MACE-MPA-0 (machine-learned potential) gives ordered Mg0.75Zn0.25O (C2/m, monoclinic) (46% unlike-species pairs, C2/m ordering) a volume of 9.8 Å3/atom.
As measured, MnF2 (P42/mnm) has an ordered moment of 5 μB (rutile, for Mn). DFT (PBEsol) predicts that rutile MnF2 (P42/mnm) (remark: not the ground state) has a max. atomic spin moment m_s of 4.479 μB.